| Compound | System | Theory | Remark | Result |
|---|---|---|---|---|
| biaxially strained (−1.5%) clean Si(001)-(2×1) | reaction Ge (adatom) + Si (top layer) → Ge (top layer) + Si (adatom) (an adatom's exchange into the top layer), 2.29 nm² simulation cell | HSE06-D3(BJ)//r2SCAN+rVV10 | not checked against measurements; a bare dimer is flat rather than buckled in some state; a spin crossing wasn't calculated; its electronic state is in doubt | activation energy 1.40 eV; reverse barrier height E_b,rev 1.11 eV |
| amorphous Si3N4 film surface with NH2 and NH site densities of 4.3 and 4.3 nm⁻², respectively | reaction pyrrole → NC4H4* + H* (by N-H scission, opening one of the surface's Si-N bonds), 1.16 nm² periodic slab model | optB88-vdW//r2SCAN+rVV10 | r2SCAN+rVV10 missed its lab check on barriers; a lower path may exist; its edge-sharing tetrahedra may be unusually reactive; one patch of a glass that a learned potential made; the slab has a lower form | transition-state energy relative to the adsorbed state 1.48 eV; ΔE‡ relative to the separated reactants 0.67 eV |
| H-terminated Si(001)-(2×1) | reaction Si3H8(g) + H* → SiH3* + Si2H6(g) (exchange with a surface group; the molecule's Si atom gives one of its own H atoms to the leaving group, and takes the surface's) at a surface Si atom, 2.36 nm² simulation cell | ωB97M-V//r2SCAN+rVV10 with a CCSD(T) cluster correction | not checked against measurements | forward reaction barrier from the adsorbed state 2.02 eV; ΔE_TS with reactants at infinite separation as reference 1.43 eV; reverse reaction barrier relative to the adsorbed product state 2.07 eV; overall reaction barrier, maximum energy rise from any state to a subsequent state, including product desorption 2.02 eV |
| hydroxylated low-cristobalite SiO2(101) with 4.9 non-geminal silanols per nm² | etch step (*O)2(*S)SiF + HF(g) + H2O(g) → (*O)(*S)SiF2 + *OH + H2O(g) (HF breaking the Si-O back bond, with H2O as the proton's relay; S in place of one of the site's O neighbours), in-plane supercell area: 1.63 nm2 | ωB97M-V//r2SCAN+rVV10 | r2SCAN+rVV10 missed its lab check on barriers | intrinsic barrier from the adsorbed state 1.18 eV; saddle-point energy relative to the separated reactants 0.05 eV; activation energy of the reverse reaction, measured from the adsorbed products 0.34 eV |
| amorphous TiO2 surface bearing 4.1 OH groups per nm² | reaction C6H11O* + H* → C6H12O at a full inhibitor layer of 3-hexyne (bound by hexyne + H* → C6H11*; 2.7 per nm²), 1.46 nm² periodic slab model | rev-vdW-DF2//r2SCAN+rVV10 | r2SCAN+rVV10 missed its lab check on layers' densities and losses; one patch of a glass that a learned potential made | activation barrier 0.79 eV; E_rxn, adsorbed final state 0.69 eV; E_rxn, separated final state 1.93 eV; energy cost of desorbing the volatile by-product 1.25 eV |
| bare TiN(100) facet | reaction SiMe3(NMe2) → SiMe3* + NMe2* (dissociative adsorption), 1.16 nm² simulation cell | RPBE//r2SCAN+rVV10 | r2SCAN+rVV10 missed its lab check on barriers; a lower path may exist; its electronic state is in doubt | forward reaction barrier from the adsorbed state 1.52 eV; ΔE_TS with reactants at infinite separation as reference 2.20 eV; reverse barrier height E_b,rev 0.42 eV; E_a,overall (largest energy increase from any state to a later one) 2.20 eV |
| Ru(0001), with a quarter layer of O in hcp hollows (2×2) | reaction RuCp2 → C10H9Ru* + H* (dissociative adsorption), 1.01 nm² cell | r2SCAN+rVV10 | this method missed its lab check on barriers | forward reaction barrier from the adsorbed state 0.33 eV; ΔE_TS with reactants at infinite separation as reference -0.76 eV; reverse barrier height E_b,rev 0.14 eV; E_a,overall (largest energy increase from any state to a later one) 0.33 eV |
| amorphous Al2O3 surface bearing 7.2 OH groups per nm² | reaction [C5H7O2]* + MoOCl4 → Cl* + [C5H7O2]MoOCl3* at a full inhibitor layer of acetylacetone (enol) (bound by Hacac + OH* → C5H7O2* + H2O; 3.6 per nm²), 1.11 nm² periodic slab model | rev-vdW-DF2//r2SCAN+rVV10 | not checked against measurements; a higher saddle may lie on the way; an unconfirmed saddle; one patch of a glass that a learned potential made; the adsorbed precursor is ionized, so this holds only at about one per cell; the slab has a lower form | transition-state energy relative to the adsorbed state 3.15 eV |
| H-covered Ge(111) surface, apart from the reacting sites | reaction Cl* + H* → HCl(g) (recombinative desorption) at two neighbouring top atoms (Ge-Cl and Ge-H), 1.25 nm² simulation cell | rev-vdW-DF2//r2SCAN+rVV10 | r2SCAN+rVV10 missed its lab check on barriers; no saddle was found | activation energy 1.95 eV |
| Cu2O(100) slab with 5.6 bridge-bonded OH per nm² (native Cu oxide model) | reaction OH* + BuSH → SBu* + H2O (BuSH = butanethiol), 1.43 nm² periodic slab model | r2SCAN+rVV10 | this method missed its lab check on barriers | transition-state energy relative to the adsorbed state 0.52 eV; ΔE‡ relative to the separated reactants -0.26 eV |
| Cu(111) (clean surface) | reaction pyrrole → NC4H4* + H* (by N-H scission), 0.88 nm² periodic slab model | r2SCAN+rVV10 | this method missed its lab check on barriers | transition-state energy relative to the adsorbed state 1.14 eV; ΔE‡ relative to the separated reactants 0.24 eV |